Crystal, Space group, Method, Mean bond length at the Al site for 12-fold coordination [angstrom], Mean bond length at the Ga site for 12-fold coordination [angstrom]
ordered Zn₄Al₀.₅Ga₀.₅, C2/m, DFT-PBEsol, 2.785, 2.792